Computed values

At the DFT-r2SCAN level, cubic Ag4K3F12 (Im-3) shows a 3p orbital population per K atom (occupied states) of 6.0, a band center ε_3p − E_F of occupied K states of -11.77 eV, a 4d orbital population per Ag atom (occupied states) of 9.2, a band center ε_4d − E_F of occupied Ag states of -3.08 eV, a 2p orbital population per F atom (occupied states) of 5.7 and a band center ε_2p − E_F of occupied F states of -3.63 eV.

According to r2SCAN+rVV10, tetragonal ZnGd2Sb4 (P-4m2) has a 5d orbital population per Gd atom (occupied states) of 2.2, a band center ε_5d − E_F of occupied Gd states of -2.76 eV, a 4f orbital population per Gd atom (occupied states) of 7.1, a band center ε_4f − E_F of occupied Gd states of -5.55 eV, a 3d orbital population per Zn atom (occupied states) of 9.9 and a band center ε_3d − E_F of occupied Zn states of -7.71 eV.

At the DFT-r2SCAN level, Mn3Fe13 (Amm2) shows a 3d orbital population per Mn atom (occupied states) of 5.7, a band center ε_3d − E_F of occupied Mn states of -2.76 eV, a 3d orbital population per Fe atom (occupied states) of 6.8 and a band center ε_3d − E_F of occupied Fe states of -2.37 eV.

At the r2SCAN+rVV10 level, triclinic C30H26N12S2 (P-1) shows a 3p orbital population per S atom (occupied states) of 4.4 and a barycentre of the filled part of the S 3p band referenced to the valence band edge E_v of -1.36 eV.

According to DFT-r2SCAN, rhombohedral TcBaLi3N3 (R-3) has a 5p orbital population per Ba atom (occupied states) of 5.9, a barycentre of the filled part of the Ba 5p band referenced to the valence band edge E_v of -13.17 eV, a 4d orbital population per Tc atom (occupied states) of 5.2, a barycentre of the filled part of the Tc 4d band referenced to the valence band edge E_v of -4.37 eV, a 2p orbital population per N atom (occupied states) of 4.4 and a barycentre of the filled part of the N 2p band referenced to the valence band edge E_v of -3.53 eV.

At the DFT-r2SCAN level, PbYbF5 (C2/c) shows a 4f orbital population per Yb atom (occupied states) of 13, a barycentre of the filled part of the Yb 4f band referenced to the valence band edge E_v of -1.09 eV, a 2p orbital population per F atom (occupied states) of 5.6 and a barycentre of the filled part of the F 2p band referenced to the valence band edge E_v of -2.95 eV.

According to DFT-r2SCAN, tetragonal Co2BaAsP (I4mm) has a 5p orbital population per Ba atom (occupied states) of 6.0, a band center ε_5p − E_F of occupied Ba states of -14.04 eV, a 3d orbital population per Co atom (occupied states) of 8.0, a band center ε_3d − E_F of occupied Co states of -2.11 eV, a 4s orbital population per As atom (occupied states) of 1.7 and a band center ε_4s − E_F of occupied As states of -11.71 eV.

According to DFT-r2SCAN, tetragonal RhMoNbTa (P4mm) has a 4d orbital population per Rh atom (occupied states) of 8.2 and a band center ε_4d − E_F of occupied Rh states of -3.46 eV.

At the DFT-r2SCAN level, monoclinic CuAgS4 (P2/c) shows a 4d orbital population per Ag atom (occupied states) of 9.8, a band center ε_4d − E_F of occupied Ag states of -3.79 eV, a 3d orbital population per Cu atom (occupied states) of 9.5, a band center ε_3d − E_F of occupied Cu states of -3.55 eV, a 3p orbital population per S atom (occupied states) of 4.4 and a band center ε_3p − E_F of occupied S states of -3.99 eV.

According to r2SCAN+rVV10, C8H14O6 (P21) has a 2p orbital population per C atom (occupied states) of 2.6, a barycentre of the filled part of the C 2p band referenced to the valence band edge E_v of -5.26 eV, a 1s orbital population per H atom (occupied states) of 0.7, a barycentre of the filled part of the H 1s band referenced to the valence band edge E_v of -5.18 eV, a 2p orbital population per O atom (occupied states) of 4.6 and a barycentre of the filled part of the O 2p band referenced to the valence band edge E_v of -3.56 eV.

According to DFT-r2SCAN, tetragonal Pd4NiV5 (P4/mmm) has a 3d orbital population per V atom (occupied states) of 3.9, a band center ε_3d − E_F of occupied V states of -1.67 eV, a 3d orbital population per Ni atom (occupied states) of 8.8, a band center ε_3d − E_F of occupied Ni states of -2.40 eV, a 4d orbital population per Pd atom (occupied states) of 9.2 and a band center ε_4d − E_F of occupied Pd states of -3.85 eV.

At the DFT-r2SCAN level, tetragonal MnCo3N4 (I-42m) shows a 3d orbital population per Co atom (occupied states) of 7.3, a band center ε_3d − E_F of occupied Co states of -2.85 eV, a 3d orbital population per Mn atom (occupied states) of 5.3, a band center ε_3d − E_F of occupied Mn states of -3.40 eV, a 2p orbital population per N atom (occupied states) of 4.2 and a band center ε_2p − E_F of occupied N states of -5.34 eV.

At the r2SCAN+U level, triclinic Cu9Ti2O22B6 (P-1) shows a 2p orbital population per O atom (occupied states) of 5.0 and a barycentre of the filled part of the O 2p band referenced to the valence band edge E_v of -3.37 eV.

At the DFT-r2SCAN level, tetragonal AgNi2Sc (P4/mmm) shows a 3d orbital population per Sc atom (occupied states) of 2.0, a band center ε_3d − E_F of occupied Sc states of -3.01 eV, a 3d orbital population per Ni atom (occupied states) of 8.9, a band center ε_3d − E_F of occupied Ni states of -2.19 eV, a 4d orbital population per Ag atom (occupied states) of 9.7 and a band center ε_4d − E_F of occupied Ag states of -6.13 eV.

At the DFT-r2SCAN level, orthorhombic In5ZrSc6 (Immm) shows a 5p orbital population per In atom (occupied states) of 2.5 and a band center ε_5p − E_F of occupied In states of -2.33 eV.

At the DFT-r2SCAN level, RbBa2IO6 (R-3) shows a 4p orbital population per Rb atom (occupied states) of 5.9, a barycentre of the filled part of the Rb 4p band referenced to the valence band edge E_v of -8.95 eV, a 5p orbital population per Ba atom (occupied states) of 5.9, a barycentre of the filled part of the Ba 5p band referenced to the valence band edge E_v of -10.92 eV, a 5p orbital population per I atom (occupied states) of 1.4 and a barycentre of the filled part of the I 5p band referenced to the valence band edge E_v of -5.41 eV.

According to DFT-r2SCAN, trigonal Pt3PdTl2S6 (P-3m1) has a 6s orbital population per Tl atom (occupied states) of 1.9, a barycentre of the filled part of the Tl 6s band referenced to the valence band edge E_v of -4.96 eV, a 6p orbital population per Tl atom (occupied states) of 1.0, a 4d orbital population per Pd atom (occupied states) of 8.6, a barycentre of the filled part of the Pd 4d band referenced to the valence band edge E_v of -3.91 eV and a 5d orbital population per Pt atom (occupied states) of 8.6.

At the DFT-r2SCAN level, hexagonal Co6MoTa (P-6m2) shows a 5d orbital population per Ta atom (occupied states) of 4.2, a band center ε_5d − E_F of occupied Ta states of -3.13 eV, a 4d orbital population per Mo atom (occupied states) of 5.4, a band center ε_4d − E_F of occupied Mo states of -3.15 eV, a 3d orbital population per Co atom (occupied states) of 7.8 and a band center ε_3d − E_F of occupied Co states of -2.22 eV.

According to DFT-r2SCAN, cubic RuMn4Nb (F-43m) has a 4d orbital population per Nb atom (occupied states) of 4.4, a band center ε_4d − E_F of occupied Nb states of -2.41 eV, a 3d orbital population per Mn atom (occupied states) of 5.7, a band center ε_3d − E_F of occupied Mn states of -2.79 eV, a 4d orbital population per Ru atom (occupied states) of 7.4 and a band center ε_4d − E_F of occupied Ru states of -2.47 eV.

At the r2SCAN+rVV10 level, rhombohedral Y4P2Te (R-3m) shows a 4d orbital population per Y atom (occupied states) of 2.0, a 3p orbital population per P atom (occupied states) of 3.9, a band center ε_3p − E_F of occupied P states of -3.18 eV, a 5s orbital population per Te atom (occupied states) of 1.6, a band center ε_5s − E_F of occupied Te states of -12.23 eV and a 5p orbital population per Te atom (occupied states) of 4.6.

At the r2SCAN+U+rVV10 level, monoclinic MnTeCl6 (C2/m) shows a 3d orbital population per Mn atom (occupied states) of 5.2, a barycentre of the filled part of the Mn 3d band referenced to the valence band edge E_v of -2.73 eV, a 5s orbital population per Te atom (occupied states) of 2.0, a barycentre of the filled part of the Te 5s band referenced to the valence band edge E_v of -10.52 eV, a 5p orbital population per Te atom (occupied states) of 2.6 and a 3p orbital population per Cl atom (occupied states) of 5.4.

According to DFT-r2SCAN, cubic CuRuNiGe (F-43m) has a 3d orbital population per Ni atom (occupied states) of 8.9, a band center ε_3d − E_F of occupied Ni states of -1.92 eV, a 4d orbital population per Ru atom (occupied states) of 7.7, a band center ε_4d − E_F of occupied Ru states of -2.59 eV, a 3d orbital population per Cu atom (occupied states) of 9.7 and a band center ε_3d − E_F of occupied Cu states of -3.00 eV.

According to DFT-r2SCAN, triclinic Ga2RaSiS6 (P1) has a 4s orbital population per Ga atom (occupied states) of 1.0, a barycentre of the filled part of the Ga 4s band referenced to the valence band edge E_v of -7.25 eV, a 4p orbital population per Ga atom (occupied states) of 1.7, a 3p orbital population per Si atom (occupied states) of 2.2, a 3p orbital population per S atom (occupied states) of 4.7 and a barycentre of the filled part of the S 3p band referenced to the valence band edge E_v of -1.96 eV.

At the DFT-r2SCAN level, monoclinic Fe3GeC (C2/c) shows a 3d orbital population per Fe atom (occupied states) of 6.7, a band center ε_3d − E_F of occupied Fe states of -2.99 eV, a 4s orbital population per Ge atom (occupied states) of 1.5, a band center ε_4s − E_F of occupied Ge states of -9.99 eV, a 4p orbital population per Ge atom (occupied states) of 3.1 and a band center ε_4p − E_F of occupied Ge states of -4.42 eV.